Simulation summary

[transition-state theory on r2SCAN+rVV10] amorphous SiO2 film surface with an areal OH density of 4.1/nm², reaction O-H* + Ru(EtCp)(dmpd) → O-Ru(EtCp)* + Hdmpd (Ru(EtCp)(dmpd) = (2,4-dimethylpentadienyl)(ethylcyclopentadienyl)ruthenium), 1.45 nm² cell, gas at 10 Pa (remark: this method missed its lab check on sticking probabilities; an approximate top, which may be no true saddle; one patch of a glass that a learned potential made; the slab has a lower form): Arrhenius activation energy referenced to the adsorbed state at 250 °C = 0.56 eV, log10 of the prefactor of the reaction from the adsorbed state in s⁻¹ at 250 °C = 12.7, base-10 logarithm of the unimolecular rate constant from the adsorbed state in s⁻¹ at 250 °C = 7.3, log10(k_−1/s⁻¹) for the reverse step at 250 °C = 9.6, log10 of the gross forward rate per site in s⁻¹ at 250 °C, not corrected for the reverse reaction = 3.7
[HSE06-D3(BJ)//r2SCAN+rVV10] a-Si3N4 with an areal density of 4.3 per nm² for NH2 and 4.3 per nm² for NH, reaction N-H* + HfCp(NMe2)3 → N-Hf(C5H5)(NMe2)2* + HNMe2 (HfCp(NMe2)3 = (cyclopentadienyl)tris(dimethylamido)hafnium) at a full inhibitor layer of methanesulfonic acid (bound by MeSO3H + NH2* → CH3SO3* + NH3; 3.4 per nm²), less one molecule per cell,, 1.16 nm² cell (remark: not checked against measurements; a spectator ligand has slipped on or left its metal; its edge-sharing tetrahedra may be unusually reactive; one patch of a glass that a learned potential made; the slab has a lower form): reaction energy to the adsorbed products, relative to the separated reactants = 0.86 eV
[transition-state theory on r2SCAN+rVV10] Si(110), with one H on each top Si atom, reaction Si-H* + B2H6 → Si-B2H5* + H2, 1.25 nm² cell, gas at 10 Pa (remark: this method missed its lab check on sticking probabilities; a lower path may exist): Arrhenius activation energy referenced to the adsorbed state at 250 °C = 1.62 eV, log10 of the prefactor of the reaction from the adsorbed state in s⁻¹ at 250 °C = 11.6, base-10 logarithm of the unimolecular rate constant from the adsorbed state in s⁻¹ at 250 °C = -4.0, log10(k_−1/s⁻¹) for the reverse step at 250 °C = 8.6, log10 of the probability of reaction per gas-surface collision at 250 °C = -17.5
[LAK on r2SCAN geometries] amorphous oxide of In and Zn in the atomic ratio 1:5, O atom (bonded to 1 In and 2 Zn; 3.96 Å from the defect) at an O vacancy (charge +2; the missing O was bonded to 3 In; nearest metals In at 2.1 Å, In at 2.3 Å, In at 2.9 Å, Zn at 2.9 Å and Zn at 3.1 Å) (remark: such values missed their lab check; a learned potential made the glass; includes a lasting rearrangement of the glass): ¹⁷O C_Q = 3.59 MHz
[HSE06 on r2SCAN geometries] amorphous In-Ga-Zn oxide (In:Ga:Zn = 1:1:2), Zn atom (bonded to 4 O; 3.44 Å from the defect) at an O vacancy (charge +2; the missing O was bonded to 1 In and 3 Zn; nearest metals In at 2.1 Å, Zn at 2.3 Å, Zn at 2.5 Å, Zn at 2.8 Å and Ga at 3.4 Å) (remark: such values missed their lab check; a learned potential made the glass): nuclear quadrupole coupling constant C_Q of ⁶⁷Zn = 10.4 MHz
[r2SCAN] amorphous InGaZnO4, Zn atom (bonded to 5 O; to 4 O without the defect; 2.16 Å from the defect) at interstitial H (charge -1; as a hydroxyl; nearest metals Zn at 2.2 Å, Ga at 2.4 Å, Ga at 2.6 Å, In at 2.7 Å and Ga at 3.1 Å) (remark: such values missed their lab check; a learned potential made the glass; the structure isn't a minimum in HSE06; metals trap two of the electrons, and in HSE06 such forms are almost never as stable as charge +1; includes a lasting rearrangement of the glass): nuclear quadrupole coupling constant C_Q of ⁶⁷Zn = 21.7 MHz, quadrupolar asymmetry = 0.69
[r2SCAN+rVV10] ZB AlN containing 16.7% ytterbium (cation basis), stress-free, one quasi-random Al40Yb8N48 cell: cell volume normalised by the number of cation sites = 22.66 Å3
[r2SCAN with half a core hole] amorphous oxide of In and Ga in the atomic ratio 3:1, mean spectrum of 8 random O atoms, defect-free, quenched sample 2, 1 eV broadening, energy scale calibrated to ZnO's measured peak (remark: such values missed their lab check; a learned potential made the glass): E_onset (O K-edge, σ = 0.25 Mb) = 531.56 eV, center of gravity of the O K-edge absorption from 528 to 548 eV = 538.44 eV, energy of the 1st of 2 peaks in the oxygen K-edge X-ray absorption spectrum = 533.6 eV, O K-edge XAS peak position (peak 2 of 2) = 537.4 eV
[r2SCAN+rVV10] ferroelectric o-phase (Pca21) Hf0.5Zr0.5O2 (111) layer between two grounded Ru (0001) contacts, 6 cation planes thick, ordered alloy, hcp Ru strained to fit the film, abrupt single-domain model, polarization counted from cubic fluorite, polarized from bottom to top, with one O vacancy just under cation plane 2 from the bottom (by its place in the cubic fluorite), on a site that is threefold in the bulk, one per 45 Å², neutral cell, planes counted from the interface that the polarization points away from (remark: not checked against measurements; the defect is spread over several sites): energy shift of the bands in cation layer 1 upon defect formation (EF set to zero) = -0.11 eV, energy shift of the bands in cation layer 2 upon defect formation (EF set to zero) = -0.04 eV, energy shift of the bands in cation layer 3 upon defect formation (EF set to zero) = -0.09 eV, energy shift of the bands in cation layer 4 upon defect formation (EF set to zero) = -0.03 eV, energy shift of the bands in cation layer 5 upon defect formation (EF set to zero) = -0.01 eV, energy shift of the bands in cation layer 6 upon defect formation (EF set to zero) = 0.00 eV
[LAK on r2SCAN geometries] amorphous oxide of In and Ga in the atomic ratio 1:1, Ga atom (bonded to 4 O; to 5 O without the defect; 2.34 Å from the defect) at interstitial H (charge +1; as a hydroxyl; nearest metals Ga at 2.3 Å, Ga at 2.3 Å, Ga at 2.5 Å, Ga at 2.9 Å and In at 3.2 Å) (remark: such values missed their lab check; a learned potential made the glass): nuclear quadrupole coupling constant C_Q of ⁷¹Ga = 22.5 MHz
[r2SCAN] sapphire (alumina), Ta_Al, in its lowest form at each charge (remark: not checked against measurements): transition level ε(+2/+1) measured from the VBM = 3.71 eV, d(ET − EV)/dp, +2/+1 level = -3 meV/GPa, pressure coefficient of the energy separation from the (+2/+1) level up to the CBM = 52 meV/GPa
[rev-vdW-DF2 on r2SCAN+rVV10 geometries] one Ti atom on free-standing monolayer h-BN with a single B vacancy (remark: the same calculation in r2SCAN+rVV10 missed its lab check): adsorption energy at the most stable site, relative to the isolated atom (positive = bound) = 11.81 eV, transition-state energy for penetration relative to the free atom = -10.58 eV, energy relative to an adatom on the pristine sheet at its deepest site = -10.90 eV, energy of the penetration transition state referenced to the adatom on the pristine sheet = -9.67 eV